DFT results

| crystal | space group | case | method | remark | emission linewidth at 0 K for hole capture by the -1 charge state [eV] |
|---|---|---|---|---|---|
| InGaZnO4 (indium gallium zinc oxide) | No. 10 | vacant Ga site (Va_Ga), cation-ordered cell, M = 1 μB at charge 0, M = 0 μB at charge -1 | HISS | one charge is never the lowest (negative U); the same atoms are lower as another defect; such values missed their lab check | 0.54 |